{"formula": "orthorhombic TiGeO4", "sg": "Cmmm", "case": "temperature: 300, mass of: Ge, mass: 300.0", "xc": "Boltzmann equation in the hybrid HSE06, with Ge's mass set to 300", "relative coherence contribution to the lattice thermal conductivity at 300 K (BTE, HSE06, mass of one element modified) [%]": 2.51, "four-phonon scattering fraction for heat-carrying phonons at 300 K (BTE, HSE06, one element's mass changed) [%]": 7.5, "κL-weighted median phonon MFP at 300 K (HSE06 BTE, one element's atomic mass modified) [nm]": 32.5, "κL along a at 300 K (HSE06 BTE, one element's mass changed) [W/m·K]": 14.23, "lattice thermal conductivity along the b axis at 300 K from the Boltzmann transport equation in HSE06 with the atomic mass of one element changed [W/m·K]": 15.85, "κ_lat,c (300 K, BTE, HSE06, mass substitution on one element) [W/m·K]": 25.69}
{"formula": "tetragonal Zr4CN", "sg": "I41md", "xc": "DFT (r2SCAN)", "Fermi velocity (RMS average) [10⁵ m/s]": 3.33, "plasma frequency for light polarized along a [eV]": 3.23, "plasma frequency ωp along b [eV]": 3.23, "Drude plasma frequency for E ∥ c [eV]": 3.48}
{"formula": "Ba2BiInS5", "sg": "Cmc21", "xc": "strained cells' levels (r2SCAN, without spin-orbit coupling)", "deformation potential constant E1 for electrons [eV]": 3.9}
{"formula": "monoclinic CdSbP", "sg": "C2", "xc": "perturbation theory (r2SCAN)", "electronic dielectric constant supplied to AMSET": 15.7}